Calculated properties

Calculations on MgHg4Te5 (I-4m2) with HSE06 yield a calculated band gap of 0.44 eV.
With HSE06, we obtain for Ga2TeS2 (Cc) a calculated band gap of 1.51 eV.
Calculations on Ga2Si3O8 (P-1) with r2SCAN yield a calculated band gap of 4.32 eV.
Calculations on NbRh7 (Fm-3m) with r2SCAN yield a calculated band gap of 0.00 eV.
Calculations on ZnAlAsSe (R3m) with r2SCANh yield a calculated band gap of 2.55 eV.
With r2SCAN+rVV10, we obtain for Na2SrO2 (P-3m1) a calculated band gap of 3.39 eV.
Calculations on Nb5Si3 (I4/mcm) with r2SCAN yield a calculated band gap of 0.00 eV. In experiments on it, the band gap is 0 eV (metallic, no gap).
With HSE06, we obtain for As4Te4 (P21/c) a calculated band gap of 0.73 eV.
Calculations on InGeTe (R-3m) with HSE06 yield a calculated band gap of 0.00 eV.
With r2SCAN, we obtain for Zr2SnO5 (Pmmn) a calculated band gap of 2.74 eV.
Calculations on NaCaYCdF8 (Pmmm) with r2SCAN yield a calculated band gap of 5.83 eV.
With HSE06, we obtain for NaInTe2 (I-42d) a calculated band gap of 2.11 eV.
Calculations on Pb16CrZr15O48 (P1) with r2SCAN yield a calculated band gap of 0.85 eV.
Calculations on Cs2AgVS4 (Fddd) with DD-RSH-CAM with spin-orbit coupling yield a calculated band gap of 3.53 eV.
Calculations on KLaO2 (R-3m) with r2SCAN yield a calculated band gap of 4.24 eV.
With GW (G₀W₀@r2SCAN), we obtain for Ga12Al3BiP16 (I-43m) (start: r²SCAN) a calculated band gap of 1.10 eV.